First-principles data

amorphous form of InGaZnO$_4$, In atom (bonded to 6 O; 2.70 Å from the defect) at interstitial H (charge -1; as a hydroxyl; nearest metals Ga at 2.4 Å, Zn at 2.7 Å, In at 2.7 Å, Ga at 2.9 Å and Ga at 3.0 Å)
functional: r2SCAN
remark: such values missed their lab check, which had only other elements; a learned potential made the glass; metals trap two of the electrons, and in HSE06 such forms are almost never as stable as charge +1; includes a lasting rearrangement of the glass; the sign means little, as η is near 1
QCC C_Q for In-115: -129 MHz
asymmetry η$_Q$ of the quadrupole coupling tensor: 0.95